amorphous Ga2O3, O atom (neighbours Ga at 1.79 Å (which has 3 O), Ga at 1.90 Å (5 O), Ga at 2.21 Å (5 O); 2.64 Å from the defect) at an O vacancy holding one H (charge 0; as H on metal; the missing O was bonded to 3 Ga; nearest metals Ga at 1.1 Å, Ga at 1.8 Å, Ga at 3.0 Å, Ga at 3.5 Å and Ga at 3.7 Å) / LAK on r2SCAN geometries (remark: a learned potential made the glass; this form is never the stable one in HSE06) / s contribution to the local spin moment in the PAW sphere: 0.005 electrons / p-orbital spin population in the atom's PAW sphere: 0.094 electrons
Mo2N (fcc metal with ordered N in half of its octahedral holes)(001) / hcp Ru(0001) junction, listed bottom to top, common cell with 6:17 surface unit cells, peak strain 1.8%, successive crystals' close-packed directions rotated 4° / r2SCAN meta-GGA (remark: an idealized interface) / interlayer spacing (between the lower Mo2N and the upper Ru): 2.27 Å / shortest N-Ru nearest-neighbor distance across the Ru-on-Mo2N interface: 2.12 angstrom / shortest Mo-Ru nearest-neighbor distance across the Ru-on-Mo2N interface: 2.44 angstrom
Pd2Si (space group P-62m), H trapped at a vacancy of Si, the lowest of the inequivalent Si sites, H next to 3 Pd / r2SCAN+rVV10 on rescaled r2SCAN geometries (remark: not checked against measurements) / binding energy of interstitial hydrogen to the vacancy excluding ZPE (positive for attraction): 0.80 eV / trapping energy of interstitial hydrogen at the vacancy (positive if trapping is favourable, including r2SCAN zero-point energy): 0.80 eV
reduced-density amorphous InGaZnO4 (ρ = 4.75 g cm⁻³), Ga atom (bonded to 4 O; 2.46 Å from the defect) at an O vacancy holding two H (charge +2; as one H on metal and a hydroxyl; the missing O was bonded to 2 In and 1 Zn; nearest metals In at 2.0 Å, Zn at 2.5 Å, Zn at 2.8 Å, Zn at 3.7 Å and Ga at 4.0 Å) / LAK on r2SCAN geometries (remark: such values missed their lab check; a learned potential made the glass; includes a lasting rearrangement of the glass) / C_Q(⁷¹Ga): 21.6 MHz
indium- and fluorine-doped TiO2 anatase (1 In in place of titanium and 1 F in place of oxygen in 8 formula units), most favorable arrangement found, no external stress / DFT (PBEsol) (remark: the same calculation in r2SCAN+rVV10 missed its lab check; these methods wrongly put other TiO2 phases below rutile) / E − E_rutile: -24.6 meV per formula unit
gas-phase dissociation BMe2Cl⁺ → BMe2 + Cl⁺ / ωB97M-V//ωB97X-D3(BJ) (remark: not checked against measurements) / reaction energy for dissociation at 0 K: 8.14 eV
gas-phase dissociative ionization e⁻ + SbH(NHMe)2 → SbH(NHMe) + NHMe⁺ (rearranged) + 2 e⁻ / B2GP-PLYP-D3(BJ)//ωB97X-D3(BJ) (remark: not checked against measurements) / thermodynamic energy threshold E_thr at 0 K: 8.39 eV
non-crystalline SiO2 with 4.1 surface OH groups per square nanometer, reaction O-H* + SiMe2(nBu)(NMe2) → O-SiMe2(nBu)* + HNMe2 (SiMe2(nBu)(NMe2) = butyl(dimethylamino)dimethylsilane), simulation cell cross-section 1.45 nm² / HSE06-D3(BJ)//r2SCAN+rVV10 (remark: not checked against measurements; one patch of a glass that a learned potential made; the slab has a lower form) / ΔEr for non-interacting reactants going to non-interacting products: -1.29 eV
clean GaP(001)-2×4 with mixed dimers, reaction PH3(g) → PH2* + H* (dissociative adsorption; PH2 goes to the Ga atom and H to the P atom) at the two atoms of one dimer (bare Ga and bare P), 2.36 nm² cell / r2SCAN+rVV10 (remark: this method missed its lab check on barriers) / activation barrier from the adsorbed state: 0.95 eV / relative energy of the transition state (zero = separated reactants): 0.23 eV / reverse reaction barrier: 1.20 eV
O vacancy in a stack of monoclinic HfO2(001) sandwiched between Ti3AlC(001) electrodes, distance to the outermost electrode plane 2.0 Å, interface 2, neighbours: 1 Al, 2 Hf, sheet density 7.5×10¹³ cm⁻² / HSE06 hybrid DFT (remark: one site in one model; includes a false magnetism of the electrode) / Bader electrons gained by the electrode from the defect: 0.62
interstitial H in amorphous In-Ga-Zn oxide (In:Ga:Zn = 4:2:3) / HISS (remark: a learned potential made the glass; not checked against measurements) / σ[ε(+1/-1)] over sites (q = -1: hydride only): 0.25 eV
N on O's site in amorphous Ga-Zn oxide (Ga:Zn = 1:5), at an O site originally bonded to Zn at 1.93 Å, Zn at 1.95 Å, Zn at 1.95 Å, Zn at 2.02 Å / DD-PBE0 (remark: a learned potential made the glass; not checked against measurements, and a related check on crystals missed; one site in one model) / ΔE for filling V_O with ½N2 (q = 0 → -1, EF = E_CBM, negative if favorable): -0.64 eV / ΔE for filling V_O with ½N2 (q = +2 → -1, EF = E_CBM, negative if favorable): -3.61 eV
pristine W(110), reaction HfCp2Cl2 → C10H9Cl2Hf* + H* (by C-H scission; HfCp2Cl2 = dichlorobis(cyclopentadienyl)hafnium) at a full inhibitor layer of acetic acid (bound by AcOH → C2H3O2* + ½ H2; 7.4 per nm²), less one molecule per cell,, cell footprint 1.48 nm², gas pressure set to 10 Pa / transition-state theory on optB88-vdW//r2SCAN+rVV10 (remark: not checked against measurements; from a constrained structure, not a true saddle; the final products' energy is unknown; with estimated vibrations) / log10 of net reaction events per site per second at 150 °C, disregarding competing reactions: -47.8 / log10 of net reaction events per site per second at 250 °C, disregarding competing reactions: -39.0 / log10 of net reaction events per site per second at 350 °C, disregarding competing reactions: -33.0
reaction Ru(C2H5)Cp(CO)2* → Ru(cyclo[CCHCHCHCH])(C2H5)(CO)2* + H* on Ru(0001) precovered with 10.1 O per nm², cell cross-section 1.59 nm^2 / RPBE//rev-vdW-DF2 (remark: the reactant is unbound in this method, so this means little) / forward activation barrier from the adsorbed reactant: 0.11 eV
W_5 on fully CH3-terminated Si(111) (one CH3 on each top Si atom), lowest-energy structure found, unreacted with the surface / r2SCAN+rVV10 (remark: this method missed its lab check) / energy per metal atom referenced to the bulk phase of the metal: 4.24 eV / binding energy per atom relative to free atoms (positive = bound): 4.11 eV
gallium zinc oxide (amorphous, 2 Ga per 1 Zn), Ga atom (bonded to 4 O; 3.41 Å from the defect) at an O vacancy holding one H (charge +1; as H on metal; the missing O was bonded to 2 Ga and 1 Zn; nearest metals Ga at 1.8 Å, Zn at 2.0 Å, Ga at 2.5 Å, Zn at 3.1 Å and Ga at 3.3 Å) / HSE06 on r2SCAN geometries (remark: such values missed their lab check; a learned potential made the glass) / C_Q(⁷¹Ga): 22.9 MHz